First-principles data

HSE06+D3 run on Bi2SSeI2 (Pm), sheet, 3 layers finished: cleavage energy = 0.2 J/m^2
r2SCAN+D3(BJ) run on Bi2Sb4STe8 (Cm, monoclinic), ultrathin sheet, 2 layers finished: cleavage energy = 0.3 J/m^2
rVV10 run on TeSe2 (R-3m, rhombohedral), ultrathin sheet, 2 layers finished: cleavage energy = 0.4 J/m^2
rVV10 run on ordered In2S1.5Se1.5 (Pm, monoclinic), ultrathin sheet, 2 layers finished: cleavage energy = 0.4 J/m^2
HSE06+D3 run on As2Se3 (P-3m1, trigonal), ultrathin sheet, 1 layer finished: cleavage energy = 0.2 J/m^2
rVV10 run on VZrHfS6 (Cm, monoclinic), ultrathin sheet, 2 layers finished: cleavage energy = 0.4 J/m^2
rVV10 run on TiS5 (Cmcm, orthorhombic), ultrathin sheet, 1 layer finished: cleavage energy = 0.3 J/m^2
rev-vdW-DF2 run on AsO2 (Pnma, orthorhombic), ultrathin sheet, 1 layer finished: cleavage energy = 0.9 J/m^2
r2SCAN+D3(BJ) run on VZrS2Se2 (P2/m, monoclinic), ultrathin sheet, 1 layer finished: cleavage energy = 0.4 J/m^2
r2SCAN+D3(BJ) run on RuS (P4/nmm, tetragonal), ultrathin sheet, 4 layers finished: cleavage energy = 0.5 J/m^2
r2SCAN+D3(BJ) run on Mo3NbS4Se4 (Cm, monoclinic), ultrathin sheet, 2 layers finished: cleavage energy = 0.5 J/m^2
r2SCAN+D3(BJ)-ATM run on ordered In0.875Ga0.125Se (Cm, monoclinic), ultrathin sheet, 2 layers finished: cleavage energy = 0.2 J/m^2
rVV10 run on InYI6 (C2, monoclinic), ultrathin sheet, 3 layers finished: cleavage energy = 0.3 J/m^2
HSE06+D3 run on InSbSeTe2 (R-3m, rhombohedral), ultrathin sheet, 1 layer finished: cleavage energy = 0.2 J/m^2
HSE06+D3 run on ordered SnS0.5Se1.5 (R-3m, rhombohedral), ultrathin sheet, 1 layer finished: cleavage energy = 0.2 J/m^2
r2SCAN+D3(BJ) run on ScTeI (Pmmn, orthorhombic), ultrathin sheet, 2 layers finished: cleavage energy = 0.3 J/m^2
r2SCAN+rVV10 run on Cr2Ta2O11 (R-3m, rhombohedral), ultrathin sheet, 2 layers finished: cleavage energy = 0.4 J/m^2
rVV10 run on CaFAt (P4/nmm, tetragonal), ultrathin sheet, 1 layer finished: cleavage energy = 0.3 J/m^2
rVV10 run on beta-TeI (C2/m), sheet, 1 layer finished: cleavage energy = 0.3 J/m^2
rVV10 run on In2SSeTe (Cm, monoclinic), ultrathin sheet, 1 layer finished: cleavage energy = 0.3 J/m^2
r2SCAN+D3(BJ) run on PtTeSe4 (P-1, triclinic), ultrathin sheet, 1 layer finished: cleavage energy = 0.4 J/m^2
r2SCAN+D3(BJ) run on HfSeTe (P-3m1, trigonal), ultrathin sheet, 5 layers finished: cleavage energy = 0.4 J/m^2
r2SCAN+D3(BJ) run on Bi4Sb2Se4Te5 (Cm), sheet, 1 layer finished: cleavage energy = 0.3 J/m^2
PET-MAD-S 1.6+D3(BJ) (machine-learned potential) run on C3NH5Br (P-1), sheet, 2 layers finished: cleavage energy = 0.3 J/m^2
r2SCAN+rVV10 run on FeNb2S6 (C2/m), sheet, 1 layer finished: cleavage energy = 0.3 J/m^2
rVV10 run on Ga2MgTe4 (R-3m, rhombohedral), ultrathin sheet, 2 layers finished: cleavage energy = 0.3 J/m^2
PET-OMat-S+D3(BJ) (machine-learned potential) run on HfS2 (R-3m), sheet, 2 layers finished: cleavage energy = 0.4 J/m^2
rVV10 run on Ge2PtSe2Te2 (C2/m, monoclinic), ultrathin sheet, 3 layers finished: cleavage energy = 0.5 J/m^2
r2SCAN+D3(BJ) run on WNb2S5Se (Cm, monoclinic), ultrathin sheet, 2 layers finished: cleavage energy = 0.5 J/m^2
r2SCAN+D3(BJ) run on Ga2Se5 (C2/m, monoclinic), ultrathin sheet, 2 layers finished: cleavage energy = 0.3 J/m^2
DFT-LDA run on MoCu2Se4 (P-42m, tetragonal), ultrathin sheet, 2 layers finished: cleavage energy = 0.3 J/m^2
SevenNet-0+D3(BJ) (machine-learned potential) run on PtSn2S6 (C2/m, monoclinic), ultrathin sheet, 1 layer finished: cleavage energy = 0.4 J/m^2